formula	symmetry	method	remark	barrier to splitting adsorbed N2 in RPBE [eV]	energy of N2's fragments side by side in RPBE [eV]
LaPdAl2 (010) surface	Cmcm	RPBE	on (010), nearest to Al	0.44	-2.74